First-principles data

With DFT-r2SCAN, we obtain for FeP4 (C2221) a computed band gap of 1.10 eV. When FeP4 (monoclinic, P21/c) is measured, the band gap is 0.32 eV (300 K, thermal gap, twice the resistivity activation energy, resistivity vs temperature).

With r2SCAN+U, we obtain for NiKO3 (P63/mmc) a computed band gap of 0.00 eV.

With DFT-PBE, we obtain for CoTa2B2 (P4/mbm) a computed band gap of 0.00 eV.

With DFT-PBE, we obtain for Co2YSi (R-3m) a computed band gap of 0.00 eV.

Calculations on Al2Zr4C5 (P-3m1) with DFT-r2SCAN yield a computed band gap of 0.00 eV.

With DFT-HSE06, we obtain for cinnabar-type mercury(II) selenide (P3221) a computed band gap of 1.42 eV. When HgSe (F-43m) is measured, the band gap is 0.0 eV (zero-gap material).

Calculations on AlAuTi (F-43m) with DFT-HSE06 yield a computed band gap of 1.06 eV.

With DFT-r2SCAN, we obtain for Y2Au5In3 (R-3m) a computed band gap of 0.00 eV.

Calculations on Zn5Ag5Ba2 (Amm2) with DFT-r2SCAN yield a computed band gap of 0.00 eV.

Calculations on Ir4B5 (C2/m) with DFT-PBE yield a computed band gap of 0.00 eV.

Calculations on ZnKP (P63/mmc) with DFT-HSE06 yield a computed band gap of 1.67 eV.

Calculations on monoclinic palladium diselenide with r2SCAN+rVV10 yield a computed band gap of 0.00 eV. As measured, PdSe2 (Pbca) has a band gap of 0.4 eV (thermal gap).